Calculated properties

At the r2SCAN meta-GGA level, CsBa5Ta4Nb2O18 (Pmmm) shows a compression modulus of 190 GPa.
According to r2SCAN meta-GGA, tetragonal AuInSn₂Te₈Zn₂ (P-4) has a compression modulus of 28 GPa.
At the r2SCAN meta-GGA level, rhombohedral NiO₃Rh (R-3) shows a compression modulus of 216 GPa.
At the r2SCAN+rVV10 level, tetragonal O₂SnZn (P4₂/m) shows a compression modulus of 71 GPa.